At the r2SCAN with HSE06 band edges level, Ru2Si on BAs(001) (remark: this method failed a lab check: a barrier's change between two contacts on one III–V crystal; this method failed a lab check: a barrier's change between two nitrides or other such compounds on Si or Ge) shows a Schottky barrier Φn of 1.41 eV and a Schottky barrier Φp of 0.353 eV.
At the r2SCAN+rVV10 with HSE06 band edges level, the AuSn(0001) (P63/mmc)/gold(III) oxide (010) (Fdd2) interface, fit 2 (remark: this method failed a lab check: a barrier's change between two metals on one substrate) shows a Schottky barrier Φn of 1.21 eV and a Schottky barrier Φp of 1.29 eV.
At the r2SCAN+rVV10 with HSE06 band edges level, gold(001) on potassium tantalate (110) (cubic perovskite type) shows a Schottky barrier Φn of 0.0606 eV.
At the r2SCAN+rVV10 with HSE06 band edges level, Cmcm CrB(010) on P-4m2 InGaP2(100) [zincblende (110)] (remark: this method failed a lab check: a barrier's change between two metals on one substrate) shows a Schottky barrier Φn of 0.833 eV and a Schottky barrier Φp of 0.948 eV.
At the r2SCAN+rVV10 with HSE06 band edges level, Fm-3m Au(111) on R-3 La4Ti3O12(0001) (remark: this method failed a lab check: a barrier's change between two metals on one substrate) shows a Schottky barrier Φn of 2.20 eV and a Schottky barrier Φp of 2.30 eV.
According to r2SCAN+rVV10 with HSE06 band edges, the aluminum(111) (Fm-3m)/distrontium silicide (010) (Pnma) interface (remark: this method failed a lab check: a barrier's change between two metals on one substrate) has a Schottky barrier Φn of 0.343 eV and a Schottky barrier Φp of 0.448 eV.
According to r2SCAN with HSE06 band edges, the gadolinium monosilicide/gallium phosphide (001) interface (remark: this method failed a lab check: a barrier's change between two contacts on one III–V crystal; this method failed a lab check: a barrier's change between two nitrides or other such compounds on Si or Ge; 4f levels left out) has a Schottky barrier Φn of 0.833 eV and a Schottky barrier Φp of 1.40 eV.
At the r2SCAN+rVV10 with HSE06 band edges level, the dititanium carbide (100) (Fd-3m)/bismuth oxyiodide (001) (P4/nmm) interface (remark: this method failed a lab check: a barrier's change between two metals on one substrate) shows a Schottky barrier Φn of -0.630 eV and a Schottky barrier Φp of 2.64 eV.